Simulation summary

Within DFT-HSE06, the (Hf_Al + F_O) complex in theta-Al₂O₃ (charge -1, spin 1/2, on the O site with 3 Al at a mean 1.83 Å and the Al site with 6 O at a mean 1.93 Å, about C1 symmetry, nucleus: F with 2 Al at 1.88 to 1.93 Å and 1 Hf at 2.20 Å, part of the defect, 2.2 Å from the atom with the most spin) (remark: in a test radical the isotropic part was over 25% off the all-electron value) is found to have a smallest-magnitude ¹⁹F HFC tensor principal component of -1.50 MHz, a principal fluorine-19 hyperfine coupling of intermediate magnitude of 13.0 MHz, a ¹⁹F principal hyperfine coupling constant (largest in magnitude) of 110 MHz and a core-electron contribution A1c to the ¹⁹F Fermi contact term of -21.5 MHz.